First-principles data

[r²SCAN+rVV10] SnGeS3 (C2/m), (11-1) surface: surface energy = 0.14 J/m2
[r²SCAN] MgVMo₃N₆ (#188), (112̄0) face: surface energy = 2.42 J/m2